* cubic LuScVFe₃ intermetallic (P2₁3, no. 198): r2SCAN shear modulus 62 GPa, Young's modulus 154 GPa
* orthorhombic titanium chromium iron nitride Ti₆CrFe₅N₂ (Imma, no. 74): PBEsol+DMFT at 600 K with a fixed double counting, paramagnetic paramagnet's gap by DMFT 0.0 eV, mass enhancement by DMFT 1.60, electronic heat capacity coefficient γ by DMFT, per formula unit 55.8 mJ/(mol K²), largest instantaneous local moment along one axis by DMFT 2.05 μB, paramagnet's largest lasting local moment along one axis by DMFT 0.90 μB
* trigonal Fe2 Rh3 Sn3 Ti2 Zr1 (P3m1, no. 156): r2SCAN largest atomic moment 2.17 μB, magnetisation 0.00 T, size of the spin polarisation at Fermi level 0.00 %, lead of parallel spins over the best other order -16 meV per magnetic atom
* tetragonal B1 O4 W1 (I4₁/amd, no. 141): r2SCAN largest atomic moment 0.43 μB, magnetisation 0.00 T, lead of parallel spins over the best other order -84 meV per magnetic atom
* Ca4TiO5 (R-3m): r2SCAN (remark: the magnetic order is undecided) largest atomic moment 1.13 μB, magnetisation 0.00 T
* cubic lithium copper iron selenide LiCuFe₃Se₄ (P-43m, no. 215): r2SCAN formation energy -0.44 eV per atom
* monoclinic platinum selenide Pt₂Se (Pm, no. 6): r2SCAN+rVV10 (remark: the magnetic order is undecided) net magnetic moment 0.04 μB per atom
* NaTh2AgSb2O2 (P-4m2), (110) surface: r2SCAN surface energy 0.78 J/m²
* monoclinic lanthanum technetium oxide La₂Tc₃O₉ (C2/c, no. 15): HSE06 theoretical least direct gap 2.67 eV, density 6.58 g/cm³, energy above competing phases 35 meV/atom
* cubic Li₂BeF₄ (lithium tetrafluoroberyllate) (Fd-3m, no. 227): HSE06 theoretical band gap 11.62 eV
* orthorhombic ruthenium tantalum oxide RuTaO₅(110) (Pbam, no. 55): r2SCAN surface energy 0.95 J/m²
* monoclinic cesium nickel oxide CsNiO₂ (C2/m, no. 12), double counting: following, bands: pbesol, kelvin: 600: PBEsol+DMFT at 600 K magnetic ions' share of the states at the poorer edge of that gap 52 %